Simulation summary

Ti3 W5 [Im-3m, #229] | DFT-PBEsol | Poisson's ratio (Hill average): 0.372 | longitudinal speed of sound in a polycrystal: 4.758 km/s | transverse speed of sound in a polycrystal: 2.148 km/s | elastic Debye temperature: 289.1 K
Al4 Cu1 In1 O8 [R3m, #160] | DFT (r2SCAN) | mean electron effective mass: 0.40 electron masses
Ca2 H1 Sb1 [P4/nmm, #129] | PBEsol on HSE06 bands + spin-orbit coupling | electron mobility at 300 K (mean over directions): 103.8 cm²/(V s) | electron mobility at 300 K (in the basal plane): 91.59 cm²/(V s) | electron mobility at 300 K (along c): 128.3 cm²/(V s) | hole mobility at 300 K (mean over directions): 113.3 cm²/(V s) | hole mobility at 300 K (in the basal plane): 72.40 cm²/(V s) | hole mobility at 300 K (along c): 195.2 cm²/(V s)
Cl4 Cs2 F2 Ge1 [I4/mmm, #139] | DFT (r2SCAN) | mean electron effective mass: 0.77 electron masses
Au1 Cu1 Ga2 Se1 Te3 [Cm, #8] | DFT-PBEsol | bulk modulus: 58 GPa
VMoAs2 [P-3m1], on the lattice of VMoP2 | PBEsol+DMFT | theoretical band gap: 0.00 eV
Ag1 Ni3 Ru2 [P4/mmm, #123] | HSE12s | elastic constant C33: 257.6 GPa | elastic constant C44: 108.5 GPa | Poisson's ratio (Hill average): 0.314 | longitudinal speed of sound in a polycrystal: 5.460 km/s | transverse speed of sound in a polycrystal: 2.843 km/s | elastic Debye temperature: 408.6 K
rock-salt TiN [Fm-3m], -1.2% biaxial strain in the (111) plane | LAK | density of states within about 0.2 eV of the Fermi level: 0.417 states/eV per atom | mean Fermi velocity: 7.134 10⁵ m/s | energy relative to the unstrained cell: 4.821 meV/atom | mean in-plane stress, positive in tension: -7.375 GPa
Al4 N3 P1 [P-43m, #215] | vdW-DF-cx | lowest optical phonon at the zone centre (negative if imaginary): 232.3 cm⁻¹
half-Heusler TaFeSb | DFT (LDA) | hole mass (harmonic mean over directions): 0.936 m_e
Au1 I4 Li2 Na1 [I-42m, #121] | DFT (r2SCAN) | mean electron effective mass: 0.38 electron masses
Nb4AuSiC2 [P-6m2] | DFT-PBEsol | bulk modulus: 216 GPa